DFT results

cubic ThAl₂ (space group Fd3̄m, #227); PBEsol; near-Fermi-level density of states (DOS, window half-width ≈ 0.4 eV): 0.833 states/eV per atom